First-principles data

PET-OMat-S (machine-learned potential) predicts that CsKRb$_2$Li$_4$Te$_4$ in I4mm (biaxially strained by -1.5% in the (001) plane) has a strain energy of 1.533 meV per atom and an average of the two in-plane principal stresses (tension taken as positive) of -0.496 GPa.
LDA predicts that HfSnS$_2$Se$_2$ in P$\bar{3}$m1 (biaxially strained by -1.5% in the (0001) plane) has a strain energy of 4.990 meV per atom and an average of the two in-plane principal stresses (tension taken as positive) of -2.399 GPa.
CHGNet 0.3.0 (machine-learned potential) gives yttrium nickel borocarbide in I4/mmm (biaxially strained by -2.4% in the (100) plane) a strain energy of 5.878 meV per atom and an average of the two in-plane principal stresses (tension taken as positive) of -3.677 GPa.
r²SCAN predicts that Ba4RhAsBrCl in P2/m (+2% uniaxial strain along [010], other dimensions held) has a strain energy of 2.334 meV per atom and a uniaxial tensile stress (negative in compression) of 1.022 GPa.
BEEF-vdW predicts that Cs$_2$GeCl$_5$I in I4mm (biaxially strained by +1.5% in the (110) plane) has a strain energy of 0.490 meV per atom and an average of the two in-plane principal stresses (tension taken as positive) of 0.195 GPa.
MACE-MPA-0 (machine-learned potential) gives MgZn$_5$O$_6$ in P$\bar{3}$m1 ([0001] axis strained uniaxially by +0.5%) a strain energy of 0.187 meV per atom and a uniaxial tensile stress (negative in compression) of 1.189 GPa.
WC gives ZrPtSn in F-43m (-3% uniaxial strain along [001]) a strain energy of 10.11 meV per atom and a uniaxial tensile stress (negative in compression) of -5.020 GPa.
MEAM (force field) predicts that w-aluminum nitride (biaxially strained by -1.5% in the (11$\bar{2}$0) plane) has a strain energy of 3.057 meV per atom and an average of the two in-plane principal stresses (tension taken as positive) of -2.543 GPa.